Calculated properties

[r2SCANh] tetragonal magnesium cadmium zinc selenide (Mg2CdZnSe4) (P-4m2, tetragonal), +2% (110) biaxial strain, out-of-plane dimension fixed: computed direct gap Eg,dir = 2.582 eV
[DFT (LDA)] trigonal Nb6CN2 (P-31m, trigonal): electronic density of states near the Fermi level (within about 0.4 eV) = 0.367 states/eV per atom, formation energy referenced to the P-31m phases of Nb2N and Nb2C = -8.474 meV/atom
[HISS] orthorhombic Sn3GeO8 (Immm, orthorhombic): computed bandgap energy = 4.05 eV
[DFT (r2SCAN)] tetragonal magnesium chromate (MgCrO4) (I41/amd, tetragonal): harmonic average of the effective mass of holes over crystal directions = 3.347 m_e